interstitial hydrogen in amorphous indium magnesium zinc oxide (In:Mg:Zn = 3:1:2), electron chemical potential at the CBM, ½H2 as the reservoir
functional: DD-PBE0
remark: a learned potential made the glass; not checked against measurements; some of its traps are shallow in r2SCAN, and may ionise in a larger cell
σ of the defect formation energy E^f over all sampled sites for q = -1: 0.42 eV

orthorhombic (Pca2_1) ZrO2(111) ferroelectric capacitor with Ru(0001) electrodes at zero bias, film thickness: 10 cation planes, electrodes: hcp Ru strained to the film, interfaces: abrupt, single domain, P reference: cubic fluorite
functional: TASK on r2SCAN+rVV10 geometries
remark: the same calculation in r2SCAN+rVV10 missed its lab check; includes any change in the interface's bonding
Φ_n(P away from electrode) − Φ_n(P toward electrode): -0.27 eV

hydroxylated Al2O3(0001) of the α phase, with 15.3 bridging OH groups per nm², reaction O-H* + O-Ta(NMe2)4* → (O)2Ta(NMe2)3* + HNMe2 (later ligand exchange; following O-H* + Ta(NMe2)5 → O-Ta(NMe2)4* + HNMe2; the grafted Ta is bonded to one O of the surface), cell area 1.37 nm²
functional: HSE06-D3(BJ)//r2SCAN+rVV10
remark: r2SCAN+rVV10 missed its lab check on barriers; a lower path may exist
E_a: 0.65 eV
transition-state energy relative to the adsorbed products: 1.50 eV

dissociation of adsorbed SiH2I2 into SiHI2* and H* on Si-terminated WSi2(112) (tetragonal phase) bearing 6.4 CH per nm², supercell area of 1.24 nm²
functional: r2SCAN+rVV10//rev-vdW-DF2
remark: not checked against measurements; the surface itself rearranges; the layer rearranges into a higher form than its reference, and a lower one may exist
reaction energy for separately adsorbed reactants and products: -0.86 eV

bixbyite indium oxide, Mg-Mg pair (Mg_In–Mg_In), charge -1, spin 1/2, on the In site with 6 O at a mean 2.18 Å and the In site with 6 O at a mean 2.19 Å, about C1 symmetry, nucleus: In with 6 O at 2.14 to 2.24 Å, 4.69 Å from the atom with the most spin
functional: HSE
remark: this charge is never the stable one
NQCC of ¹¹⁵In: -84.6 MHz
asymmetry parameter of the electric-field-gradient (EFG) tensor: 0.84
site spin magnetisation (Voronoi-cell integration): 0.001 electrons
net s-electron spin within the atom's projector augmented-wave sphere: -0.001 electrons
d-projected spin magnetization within the atom's PAW sphere: 0.002 electrons

Si-Ge bond breaking by HF(aq) in SiGe modeled as a SiH(GeH3)F-GeH3 cluster, 3 additional explicit H₂O, etchant at 1 mol L⁻¹, associative reaction path
functional: ωB97M-V/SMD//B3LYP-D4
remark: this method missed its lab check; ωB97M-V's barriers for Ge and SiGe are far above those from measured etch rates
log10 of the Eyring rate constant per bond (s⁻¹) at 25 °C and 1 M etchant: 0.0
per-bond log_10(k_TST/L mol⁻¹ s⁻¹) at 25 °C in the dilute limit: 0.0

hydroxylated m-HfO2(-111) slab with 2.3 singly coordinated and 2.3 bridge-bonded OH groups per nm² of surface, surface Hf atom (bonded to 6 O, and to Cl of the adsorbate; 1.8 Å below the adsorbate-free surface's top heavy atom) beside intact adsorbed SiMe2Cl2, adsorbate coverage of 0.76 per nm²
functional: r2SCAN on r2SCAN+rVV10 geometries
remark: partly dissociated, with a bond stretched by over 18%; at best metastable, as a reacted form is lower
initial-state Bader charge of Hf (no core hole): 2.65 e
q_Bader(Hf) with the core hole (hole charge included): 2.77 e

β-Si3N4(0001) with 6.0 F and 6.0 NH per nm², etch step (*N)SiF3 + HF(g) → *NH + SiF4(g) (HF breaking the last Si-N back bond; once the site has reacted with 2 HF), 1.50 nm² cell
functional: transition-state theory on rev-vdW-DF2//r2SCAN+rVV10
remark: r2SCAN+rVV10 missed its lab check on barriers
log10 of the reaction rate per free site in s⁻¹ from the gas phase at 1 Torr and 25 °C: -10.3
log10 of the reaction rate per free site in s⁻¹ from the gas phase at 1 Torr and 250 °C: -4.9
log10 of the reaction rate per free site in s⁻¹ from the gas phase at 1 Torr and 600 °C: -2.0
log₁₀[k(25 °C)/s⁻¹] for reaction from the adsorbed complex: -5.4
log₁₀[k(250 °C)/s⁻¹] for reaction from the adsorbed complex: 1.8
log₁₀[k(600 °C)/s⁻¹] for reaction from the adsorbed complex: 5.5

F occupying the oxygen site in underdense a-InGaZnO4 (ρ = 5.24 g cm⁻³), O site originally coordinated by two Ga at 1.86 and 1.88 Å and one Zn at 2.04 Å
functional: HISS
remark: a learned potential made the glass; not checked against measurements; one site in one model; a lower form exists
Fermi level, counted upwards from the conduction band minimum, at which the ion takes two electrons and parts into a neutral O vacancy and a distant ion (charge +1): 0.37 eV

TMGa on the bare GaP(110) surface, molecular adsorbate, areal density 0.80 nm⁻²
functional: HSE06-D3//r2SCAN+rVV10
remark: the same calculation in r2SCAN+rVV10 missed its lab check; at best metastable, as a reacted form is lower in r2SCAN+rVV10
E_ad (negative values indicate attraction to the surface): -1.26 eV

In replacing P near the interface between pseudomorphic In0.5Ga0.5As and the InP(001) substrate, depth 2.1 Å in InP from interface 1, 4 In nearest neighbours
functional: HSE
remark: one site in one model; one charge is only metastable; this method missed its lab check
trap energy E_T − E_v in In0.5Ga0.5As band-edge reference, vertical transition +2 → +1: 0.09 eV
ionic relaxation energy in charge state +1 after a vertical transition from charge state +2: 0.24 eV
trap energy E_T − E_v in In0.5Ga0.5As band-edge reference, vertical transition +1 → +2: -0.24 eV
ionic relaxation energy in charge state +2 after a vertical transition from charge state +1: 0.09 eV
mass-weighted displacement ΔQ between charge states +2 and +1: 3.8 amu^½ Å

gaseous C(OH), name: hydroxocarbon
functional: binary-encounter-Bethe (BEB) theory on Hartree-Fock orbitals with an ωB97M-V threshold
remark: this method missed its lab check
maximum total electron ionization cross section σ_max: 3.61 Å²

4-atom nickel nucleus on the clean RuO2(110) surface, lowest total energy among the structures sampled, no cluster-surface reaction
functional: GGA-PBEsol
remark: the same calculation in r2SCAN+rVV10 missed its lab check; includes a change of the slab's own moment; rests on an intact structure that is metastable against reacting with the surface; the program warned about an electronic state; the slab's magnetism may be an artefact
energy to remove one atom from the cluster as an isolated adatom: 1.14 eV

Mo(110) with one threefold-site O atom per two top-layer Mo atoms (2×1 periodicity), surface O atom (bonded to 3 Mo, and to Hf of the adsorbate; 0.1 Å above the adsorbate-free surface's top heavy atom; one of 2 alike) beside intact adsorbed Hf(NEtMe)4, adsorbate coverage of 0.55 per nm²
functional: RPBE ΔSCF on r2SCAN+rVV10 geometries
remark: its lab check passed, but had no case like this; at best metastable, as a reacted form is lower
O 1s binding energy (referenced to the Fermi level, calibrated to one measured line): 530.59 eV

gaseous SbMe2(NEtMe), name: (ethylmethylamido)dimethylantimony
functional: ωB97M-V//ωB97X-D3(BJ)
cation energy change on optimisation from the neutral molecule's geometry: -0.57 eV

3C-silicon carbide (F-43m), Si-site vanadium, lowest-energy configuration for each charge state
functional: DD-r2SCAN
remark: not checked against measurements
charge-state -1 relaxation volume, Fermi level pinned to the valence band edge: 6.4 Å3
ΔV_rel (q = -1, E_F = E_C): 6.7 Å3
dE_f/dε_∥ ((001) biaxial strain, tension positive, charge state -1, E_F = E_VBM): -127 meV/%
strain derivative of the defect formation energy under uniaxial tension along [110], charge state -1, Fermi level at the VBM: -67 meV/%

N on O's site with added H near the interface of amorphous SiO2 on amorphous InGaZnO4 (model 2), 1.5 Å into the amorphous InGaZnO4 from interface 1
functional: r²SCAN
remark: one site in one model; the glass itself may hold the carrier; the passivant doesn't stay bonded at the defect; includes a wider rearrangement of the stack; an unsure charge correction; the same calculation in HSE06 missed its lab check
ε(+5/0) − E_VBM, a-InGaZnO4: 0.68 eV

α-cristobalite SiO2(101) surface with 4.9 single silanol groups per nm², band of the bend of OH bonded to Zr (2 modes per cell) at the reacting site before the step Zr-O-H* + Hf(NMe2)4 → Zr-O-Hf(NMe2)3* + HNMe2 (earlier: ZrCl4 binds at O-H and loses Cl as HCl, then H2O replaces the grafted group's Cl with OH, releasing HCl (three times)), 1.6 nm² surface cell
functional: GGA-PBEsol
remark: not checked against measurements; less sure, as it couples to atoms that were held; rough, from few k-points
IR band intensity per simulation cell (sum over both field directions parallel to the surface): 360 km/mol

antiferrodistortive strontium titanate, Ti-site Mo (Mo_Ti), charge 0, spin 1, about C4h symmetry, nucleus: Ti with 6 O at 1.93 to 2.00 Å, 3.93 Å from the atom with the most spin, mean of 4 alike
functional: r2SCAN on HSE06 geometries
remark: hardly checked against measurements for such a metal; some of the distortion may be the host's own; the orbital term is left out, and may be large; in a test radical the isotropic part was over 25% off the all-electron value
⁴⁷Ti anisotropic hyperfine coupling b (A∥ = a + 2b): 0.37 MHz

the gas-phase abstraction Si(OCH3)4 + OH → Si(OCH2)(OCH3)3 + H2O
functional: PBE0-D3(BJ)//ωB97X-D3(BJ)
remark: the same calculation in ωB97M-V missed its lab check on activation energies
H(TS) − H(separated reactants) at 298 K on the doublet (S = 1/2) surface: -30.8 kJ mol⁻¹

Ir(CF3C(O)CC(CF3)O) adsorbed on Ir(100)
functional: rev-vdW-DF2
C–F bond distance in the adsorbate: 1.35 Å

hexagonal SiC (4H, P6₃mc) with 3.0×10²¹ Tl atoms/cm³ occupying 6.25% of the C positions, ordered array of neutral impurities on hexagonal (h) sites, 4 nearest-neighbor Si, pure host's r2SCAN lattice, local symmetry 3m, spin-orbit coupling neglected
functional: HSE06 on r2SCAN geometries
remark: not checked against measurements; the structure may be peculiar to so small a cell; another form is close in energy, and other methods may prefer it
theoretical band center of the lowest impurity band in the band gap, measured from the valence band maximum: 0.44 eV
theoretical bottom of the lowest-lying impurity band within the bandgap, relative to the VBM: -0.02 eV
theoretical top of the lowest impurity band in the band gap, measured from the valence band maximum: 0.63 eV
occupation of the lowest dopant-induced band in the gap: 100 %
Tl character of the lowest in-gap impurity band: 15 %
Tl-neighbor share of the lowest in-gap impurity band: 31 %

H-terminated Si0.5Ge0.5(100)-(2×1) (one H per dimer atom) after addition of 2.4 HCl per nm², recoil ejection of H from the surface, 1.22 nm² slab at 0 K, H launched along the outward normal from 1.84 Å below the top atom, 1 bond to substrate Ge
functional: PBEsol on r2SCAN geometries
remark: not checked against measurements
energy cost of removing a neutral hydrogen atom with all atomic positions fixed: 3.17 eV

gas-phase ion-pair formation e⁻ + InBr3(OMe2) → InBr3⁻ + Me2O⁺ + e⁻
functional: CCSD(T)//ωB97X-D3(BJ)
remark: not checked against measurements
thermodynamic threshold energy at 0 K: 8.51 eV

TiO2 (anatase, 16 f.u.) with Ti partially replaced by 1 La and 1 V, lowest-energy configuration found, relaxed to zero stress, space group P1, parent anatase axes with a ≤ b, single domain at 0 K and constant strain
functional: LDA
remark: the same calculation in r2SCAN+rVV10 missed its lab check; the cell is polar, so this may be a frozen ferroelectric's response
effective k value along a over ±1 MV/cm: 90.8
field-induced polarization along a at 1 MV/cm (stiffer sense): 6.52 μC/cm2
energy stored per unit volume at 1 MV/cm along a, in the less easily polarised sense: 2.78 J/cm³
P(1 MV/cm) − P(0) along a in the softer sense: 9.39 μC/cm2
capacitive energy density at an a-axis electric field of 1 MV/cm with the softer polarity: 2.93 J/cm³

Al(CH3)3* dissociation to Al(CH3)2* + CH3* on Sc-precovered Al3Sc(111) (Al/Sc termination, 10.3 Sc adatoms nm⁻²), supercell area of 1.16 nm²
functional: optB88-vdW//rev-vdW-DF2
remark: the same calculation in rev-vdW-DF2 missed its lab check on clean surfaces' barriers; the barrier may be too high, as the path starts above the reactants' lowest state
reverse activation barrier from the separately adsorbed products: 0.67 eV

magnesium oxide, O-site C (C_O), total spin moment of 0 μB in the +4 charge state and 1 μB in the +3 charge state
functional: HSE
remark: it has rearranged away from the named sites; one charge is never the lowest (negative U); an unsure charge correction
mass-weighted displacement ΔQ between charge states +4 and +3: 4.25 amu^½ Å
maximum ionic displacement between the +4 and +3 charge states: 0.53 Å

reaction Co(Me-amd)2* → Co(Me-amd)* + Me-amd* on Co/Si-terminated CoSi(100) precovered with 14.1 Si per nm², 1.56 nm² cell, Me-amd: N,N'-dimethylacetamidinate
functional: RPBE//rev-vdW-DF2
remark: the surface itself rearranges; the barrier may be far too high, as the path may not begin at the reactant's lowest pose; the saddle is mainly another motion than the bond's breaking; DFT didn't follow the whole path
activation barrier relative to the adsorbed reactant: 2.02 eV

a free-standing (-111) film of 6 cation layers cut from monoclinic (P21/c) ZrO2, with 2 H2O taken up on each face, doped with 2 N for O and 1 O vacancy per 44 Å² cell, dopants in the second cation layer
functional: one-shot HSE06 on r2SCAN+rVV10 orbitals and geometries
remark: the same calculation in r2SCAN+rVV10 missed its lab check
segregation energy (mid-slab reference, negative values favourable): -0.013 eV per N

Ga-site-doped GaP (F-43m) with 7.7×10²⁰ Zn atoms per cm³ (3.12% of that sublattice), neutral dopants in a periodic supercell, undoped r2SCAN lattice parameters, without SOC
functional: TASK on r2SCAN geometries
remark: the same calculation in HSE06 missed its lab check
m*_opt (holes): 0.442 m_e
unscreened plasma frequency: 1.55 eV

TiO2 (anatase, 16 f.u.) with Ti partially replaced by 1 Zn and 2 Sb, most stable configuration found, fully relaxed cell, C2 symmetry
functional: r2SCAN+rVV10
remark: not checked against measurements
average bond length at the Sb sites: 1.964 Å
min. Sb bond length: 1.930 Å
effective CN of Sb atoms: 6
maximum antimony offset with respect to its site in the ideal structure: 0.01 Å
average bond length at the Ti sites: 1.947 Å
min. Ti bond length: 1.849 Å

hexagonal Ta2AlC (P6_3/mmc), Ta-site Y (Y_Ta)
functional: optB86b-vdW on r2SCAN geometries
remark: not checked against measurements
dissolution energy of Y with elemental bulk Y and Ta as reference states: 0.68 eV